{"formula": "rhombohedral O8 Pu1 Rb3 Y3", "sg": "R-3m", "xc": "r²SCAN", "calculated energy gap including spin-orbit interaction [eV]": 0.96}